DFT results

At the DFT-r2SCAN level, orthorhombic CdZn3S3Se (Amm2, No. 38) shows a cell volume per atom of 21.7 Å³ per atom. At the PET-OMat-S+D3(BJ) (machine-learned potential) level, monoclinic ScSb3Se4Te2 (Cm, No. 8) shows an incompressibility of 35 GPa. According to LAK, tetragonal Ba2AgIn7 (P-4m2, No. 115) has a density of states N(E) averaged over approximately E_F ± 0.2 eV of 0.348 states/eV per atom. According to mBEEF, monoclinic MoPdTe4 (P21/c, No. 14) has a computed band-gap energy of 0.00 eV. At the DFT-r2SCAN level, tetragonal MgSnSb2 (I-42d, No. 122) shows a lowest ω_opt(Γ) (< 0 if imaginary) of 45.86 cm-1. At the DFT-r2SCAN level, Sn6Cd2TeSe7 (I4/mmm) (on the lattice of Sn6Ge2TeSe7) shows a density of states N(E) averaged over approximately E_F ± 0.4 eV of 0.142 states/eV per atom. At the DFT-HSE06 level, HfCuSn (P63/mmc) shows a cell volume per atom of 18.3 Å³ per atom. According to rev-vdW-DF2, α-N (Pa-3, No. 205) (initial space group Pa-3) (remark: doubtful: two programs disagree under rev-vdW-DF2) has a cell volume per atom of 21.4 Å³ per atom. At the DFT-PBEsol level, MnCo3Pd (Imm2) (remark: doubtful) shows a lattice parameter along the a axis of 2.527 angstrom, a b lattice parameter of 3.465 angstrom, a unit-cell edge length c of 12.82 angstrom, a D_calc of 10.00 g cm⁻³, an average distance from each atom to its closest neighbor of 2.409 angstrom and a minimum first-shell coordination distance d_min of Mn of 2.381 angstrom. According to DFT-PBEsol, La4Al3Ga (C2/m) has a density of states N(E) averaged over approximately E_F ± 0.2 eV of 0.494 states/eV per atom, a Hill shear modulus of 34.60 GPa, a VRH-averaged elastic modulus E of 86.33 GPa, a polycrystalline Poisson's ratio ν (Hill average) of 0.247, a longitudinal wave velocity of the polycrystalline aggregate of 4.204 km s⁻¹ and a transverse acoustic velocity v_T in polycrystalline form of 2.436 km s⁻¹. According to DFT (LDA), tetragonal LaMnPtGe2 (I-4m2, No. 119) (under biaxial strain of -3% in the (001) plane) has a density of states N(E) averaged over approximately E_F ± 0.4 eV of 0.815 states/eV per atom, a maximum spin magnetic moment on a single atom of 1.538 μ_B, a total energy per atom referenced to zero strain of 17.15 meV/atom and a half-trace of the in-plane stress tensor (compression negative) of -5.465 GPa. At the PET-OMat-S (machine-learned potential) level, cubic Pt7Co (Fm-3m, No. 225) shows a formation enthalpy of -0.03 eV/atom.